First-principles data

LaTaO4 (lanthanum tantalate) [P21/c]; r²SCAN; stiffness coefficient c44 124 GPa; stiffness coefficient c55 61.0 GPa; stiffness coefficient c66 122 GPa; stiffness coefficient c15 61.7 GPa; stiffness coefficient c25 -4.0 GPa; stiffness coefficient c35 49.1 GPa
Cs3Sc(AsO4)2 [P-3m1]; r²SCAN; average Cs Bader charge 0.87 e; average Sc Bader charge 2.21 e; average As Bader charge 2.80 e; average O Bader charge -1.30 e
CsTl2NpCl8 [P-1]; r2SCAN+rVV10; Fermi-level DOS including spin-orbit effects 0.51 per eV per atom
K2UI5 [Pnma]; r2SCAN+U; electron effective mass along the b axis 2.7 mₑ; effective mass of electrons along the crystallographic a axis 3.5 mₑ; effective mass of electrons along the crystallographic c axis 6.1 mₑ
Nd2ONCl [P3m1]; r2SCAN shifted to the HSE06 gap; refractive index extrapolated to infinite wavelength 2.16; ε_inf 4.66; RI at 589 nm 2.23; optical birefringence (λ → ∞) 0.025; birefringence value (Δn) at λ = 589 nm 0.032; V-number 22
LiInNpCl6 [P-31c]; r2SCAN+rVV10 shifted to the HSE06 gap; calculated onset energy in excess of the band gap Eg 0.20 eV; direct-transition absorption onset at α = 10 × 10⁴ cm⁻¹ 2.30 eV; α_direct at λ = 589 nm 0.00 per μm; ideal solar conversion efficiency of a 0.5 micron thick PV cell without phonon-assisted absorption 14.9 %
thortveitite-type scandium pyrogermanate [C2/m]; HSE06; calculated minimum vertical gap between the valence and conduction bands 6.36 eV; calculated band gap with SOC 6.33 eV
TlBiZnCl6 [P-31c]; r2SCAN+rVV10; unsigned quadrupole coupling constant (QCC) of Cl 17.8 MHz; maximum chlorine nuclear quadrupole resonance (NQR) frequency 9.22 MHz
YFeRuGe2 [I-4m2]; r²SCAN; bulk modulus B 134 GPa
MgGa2Se4 (magnesium gallium selenide) [R-3m]; r2SCAN+rVV10; minimum Ga–Se interatomic distance 2.31 Å; minimum Mg–Se interatomic distance 2.65 Å
Sc2GeS4 [Pnma]; r²SCAN; hole effective mass along [010] 0.38 mₑ; hole effective mass along the c axis 0.57 mₑ; m*h,a 1.8 mₑ
CaGd2O4 [Fd-3m]; r²SCAN; average spin moment per Gd atom including induced moments 7 μ_B